We ran GGA-PBE on ordered Mg0.5Cd0.5Te [#115] and found that its formation energy is -0.66 eV per atom. When TiNbNi2Si4 [P2/m] is calculated with MACE-MPA-0 (machine-learned potential), the formation energy is -0.47 eV per atom.